First-principles data

DD-r²SCANH with spin-orbit coupling run on Ca2MoO6Sr [P-1, triclinic] finished: computed VBM–CBM gap = 4.93 eV
r2SCAN run on Al5Fe10Ga [I422, tetragonal] finished: computed VBM–CBM gap = 0.00 eV